Relaxed structures from a DFT study of Mg on Si's site in SiC (F-43m); 3C polytype

They can include metastable forms, forms that only their symmetry keeps from distorting, and reference structures, such as a clean host or a free molecule. Many lattices were held, and may come from another functional. Learned potentials proposed many of the starting structures, and made any amorphous part.

A supercell with the defect (108 C, 1 Mg and 107 Si atoms, charge +1, net moment 1 μB), relaxed in HSE06:
216
Lattice="0 13.0701 0 -13.0701 0 0 0 0 13.0701" pbc="T T T"
C -11.984 1.086 1.082
C -7.604 1.086 1.069
C -3.27 1.088 1.086
C -9.8 3.27 1.084
C -5.443 3.269 1.087
C -1.106 3.274 1.071
C -7.622 5.448 1.087
C -3.269 5.449 1.086
C -11.984 5.466 1.069
C -9.801 7.627 1.087
C -5.445 7.625 1.087
C -1.091 7.627 1.086
C -11.982 9.8 1.086
C -7.621 9.801 1.086
C -3.268 9.802 1.087
C -9.796 11.964 1.07
C -5.443 11.979 1.086
C -1.091 11.979 1.086
Si -6.528 -0.001 2.173
Si -8.688 2.188 2.152
Si -4.357 2.179 2.176
Si -0.023 2.167 2.151
Si -10.883 4.382 2.153
Si -6.529 4.361 2.174
Si -2.185 4.36 2.175
Si -8.709 6.541 2.174
Si -4.357 6.537 2.175
Si -0.001 6.542 2.173
Si -10.891 8.713 2.176
Si -6.533 8.714 2.175
Si -2.181 8.713 2.175
Si -8.71 10.886 2.175
Si -4.357 10.889 2.175
Si -0.006 10.883 2.171
Si -10.903 13.047 2.151
Si -2.187 13.064 2.171
C -9.674 0.961 3.139
C -12.108 3.396 3.139
C -5.445 1.089 3.267
C -1.094 1.087 3.263
C -7.62 3.27 3.265
C -3.267 3.268 3.267
C -5.443 5.448 3.266
C -9.8 5.45 3.265
C -1.106 5.465 3.261
C -11.981 7.625 3.267
C -7.622 7.627 3.266
C -3.271 7.628 3.265
C -9.802 9.803 3.267
C -5.442 9.799 3.265
C -1.091 9.8 3.266
C -11.984 11.976 3.263
C -7.606 11.964 3.261
C -3.27 11.979 3.266
Si -8.688 4.383 4.347
Si -0.04 13.03 4.337
Mg -10.912 2.158 4.378
Si -6.53 2.18 4.355
Si -2.183 2.178 4.357
Si -4.357 4.359 4.356
Si -0.023 4.384 4.368
Si -10.891 6.54 4.356
Si -6.524 6.547 4.353
Si -2.189 6.546 4.361
Si -8.711 8.713 4.356
Si -4.357 8.713 4.356
Si -0.002 8.713 4.355
Si -10.892 10.887 4.357
Si -6.524 10.882 4.361
Si -2.192 10.878 4.35
Si -8.686 13.047 4.368
Si -4.357 13.068 4.355
C -7.617 1.086 5.449
C -3.268 1.089 5.446
C -5.445 3.268 5.446
C -1.095 3.272 5.449
C -3.27 5.449 5.447
C -11.984 5.453 5.449
C -7.604 5.466 5.45
C -9.802 7.625 5.446
C -5.441 7.629 5.447
C -1.092 7.628 5.447
C -11.981 9.803 5.446
C -7.621 9.8 5.447
C -3.272 9.798 5.448
C -9.798 11.975 5.449
C -5.442 11.978 5.447
C -1.113 11.957 5.455
C -12.15 0.92 5.615
C -9.673 3.397 5.574
Si -4.357 2.179 6.537
Si -6.528 4.362 6.536
Si -2.187 4.364 6.541
Si -8.708 6.542 6.536
Si -4.358 6.538 6.537
Si -0.005 6.543 6.54
Si -10.891 8.713 6.537
Si -6.532 8.713 6.537
Si -2.182 8.713 6.538
Si -8.706 10.883 6.541
Si -4.357 10.888 6.538
Si -0.004 10.881 6.539
Si -6.527 13.065 6.54
Si -2.189 13.066 6.539
Si -8.686 2.166 6.559
Si -0.04 2.199 6.575
Si -10.904 4.384 6.559
Si -10.871 13.03 6.575
C -9.798 1.086 7.63
C -5.442 1.088 7.627
C -1.113 1.08 7.648
C -11.984 3.272 7.63
C -7.605 3.274 7.641
C -3.27 3.269 7.626
C -5.443 5.449 7.626
C -1.091 5.449 7.626
C -9.796 5.465 7.642
C -11.982 7.628 7.627
C -7.621 7.627 7.626
C -3.268 7.625 7.626
C -9.801 9.8 7.626
C -5.445 9.802 7.626
C -1.093 9.799 7.628
C -11.99 11.957 7.648
C -7.621 11.979 7.626
C -3.271 11.977 7.628
Si -10.892 2.178 8.718
Si -6.524 2.174 8.724
Si -2.193 2.185 8.728
Si -8.71 4.36 8.72
Si -4.357 4.36 8.716
Si -0.006 4.364 8.722
Si -10.896 6.546 8.724
Si -6.533 6.537 8.714
Si -2.181 6.538 8.716
Si -8.71 8.713 8.716
Si -4.357 8.713 8.715
Si -0.003 8.713 8.717
Si -10.885 10.878 8.728
Si -6.532 10.889 8.716
Si -2.181 10.89 8.716
Si -8.706 13.064 8.722
Si -4.357 13.067 8.717
Si -0.004 13.066 8.724
C -11.981 1.089 9.803
C -7.621 1.088 9.805
C -3.272 1.087 9.807
C -9.802 3.268 9.802
C -5.442 3.27 9.806
C -1.091 3.269 9.805
C -11.982 5.449 9.805
C -7.621 5.449 9.804
C -3.268 5.448 9.803
C -9.8 7.628 9.806
C -5.445 7.625 9.803
C -1.091 7.625 9.803
C -11.983 9.798 9.807
C -7.622 9.802 9.803
C -3.268 9.802 9.803
C -9.801 11.979 9.805
C -5.445 11.979 9.803
C -1.093 11.977 9.806
Si -8.711 2.179 10.892
Si -4.357 2.179 10.892
Si -0.002 2.18 10.892
Si -10.891 4.359 10.892
Si -6.533 4.36 10.892
Si -2.181 4.36 10.892
Si -8.71 6.537 10.892
Si -4.357 6.537 10.892
Si -0.002 6.538 10.893
Si -10.891 8.713 10.892
Si -6.533 8.713 10.892
Si -2.18 8.713 10.892
Si -8.71 10.889 10.892
Si -4.357 10.89 10.892
Si -0.003 10.888 10.892
Si -10.891 13.068 10.892
Si -6.532 13.068 10.893
Si -2.182 13.067 10.892
C -9.802 1.089 11.98
C -5.441 1.088 11.976
C -1.092 1.088 11.977
C -11.981 3.268 11.98
C -7.622 3.269 11.978
C -3.271 3.27 11.977
C -9.801 5.448 11.978
C -5.445 5.448 11.98
C -1.091 5.449 11.978
C -11.982 7.629 11.976
C -7.623 7.625 11.98
C -3.268 7.625 11.98
C -9.8 9.799 11.977
C -5.445 9.802 11.98
C -1.091 9.802 11.98
C -11.982 11.978 11.977
C -7.621 11.979 11.978
C -3.268 11.979 11.98
Si -8.708 -0.001 13.063
Si -10.891 2.179 13.065
Si -6.524 2.182 13.059
Si -2.189 2.174 13.059
Si -8.709 4.361 13.064
Si -4.357 4.36 13.068
Si -0.001 4.362 13.063
Si -10.888 6.547 13.059
Si -6.533 6.537 13.068
Si -2.179 6.537 13.069
Si -8.71 8.714 13.068
Si -4.357 8.713 13.068
Si -0.002 8.713 13.067
Si -10.896 10.882 13.059
Si -6.533 10.891 13.069
Si -2.181 10.889 13.067
Si -4.357 13.068 13.067
Si -0.005 13.065 13.062
